DFT results

Calculations on Ru$_4$GeSi$_3$ (space group No. 146) with TASK yield a calculated energy band gap of 0.23 eV.
With rev-vdW-DF2, we obtain for dehydroxylated pyrophyllite (Al2Si4O11) (space group P-1) (+1.5% biaxial strain in the (001) plane) a calculated energy band gap of 4.08 eV.